First-principles data

r2SCAN+rVV10 run on Si32P4O74 model of phosphosilicate glass with one phosphorus atom per eight silicon atoms, reaction P=O + H2O → P(OH)-OH of one molecule with one P=O bond, at one typical double bond, 1.45 Å long, between O bonded to 1 P in all and the attacked P, whose O ligands lie at 1.45, 1.55, 1.55 and 1.59 Å (remark: not checked against measurements; the glass is a bond-switching model) finished: energy of the molecular precursor state relative to the gas-phase molecule plus the empty glass = -0.60 eV
r2SCAN+rVV10 run on BPSG with an atomic ratio B:P:Si = 3:2:14 (modeled as Si28B6P4O75), reaction P-O + H2 → P-H + H-O of one molecule with one P-O bond, for one 1.56 Å bond taken as typical, with O (linking 1 P and 1 Si at 143°) displaced from the attacked P (4-fold coordinated by O) (remark: not checked against measurements; the glass is a bond-switching model) finished: energy of the molecular precursor state relative to the gas-phase molecule plus the empty glass = 0.28 eV
r2SCAN on r2SCAN+rVV10 geometries run on OSG network (SiCOH) of composition Si27C18O45H54 with 1.5 silicon atoms per CH3 group, reaction Si-O + H2O → Si-OH + H-O of one molecule with one Si-O bond, single typical site: bond length 1.62 Å, Si under attack with 3 O and 1 C neighbors, departing O with 2 Si neighbors and a bond angle of 150° (remark: not checked against measurements; the glass is a bond-switching model) finished: energy of the molecular precursor state relative to the gas-phase molecule plus the empty glass = -0.16 eV
PBE0-D3(BJ) on r2SCAN+rVV10 geometries run on amorphous-phase GeO2, reaction Ge-O + H2 → Ge-H + H-O of one molecule with one Ge-O bond, for one representative 1.75 Å Ge–O bond, attacked Ge coordinated by 4 O, leaving O by 2 Ge, Ge–O–Ge angle 132° (remark: not checked against measurements; a learned potential made the glass) finished: energy of the molecular precursor state relative to the gas-phase molecule plus the empty glass = -0.10 eV